rhombohedral CuSnAs (space group R-3m) was studied in r2SCAN+rVV10, where its E_form equals 0.1 eV atom⁻¹. Within DFT-r2SCAN, cubic NiIr3Ga4 (space group Im-3m) is found to have an E_form of -0.4 eV atom⁻¹.